Simulation summary

crystal	functional	ΔE vs. initial structure [eV]
Si: silicon with 3 B and 1 Ga added, and 3 Si removed, structure 30005f	PBEsol	-0.69
HfO2: monoclinic HfO2 with 1 N and 1 H added, structure 215b91	PBEsol	-1.01